Br-substituted a-HfO2, 6.7 of the initial 6.7 OH per nm² exchanged for Br (surface unit cell of 1.20 nm²) was studied in r²SCAN+rVV10 (remark: a rebuilt layer, which a real surface needn't reach; from a provisional projection; one patch of a glass that a learned potential made), where its initial-state average ICOHP of the back bonds to O left unbroken, for surface Hf that gains 1 added Br neighbors equals -4.86 eV and its final-state average ICOHP of the unbroken back bonds to O of surface Hf atoms having 1 added Br neighbours equals -4.73 eV.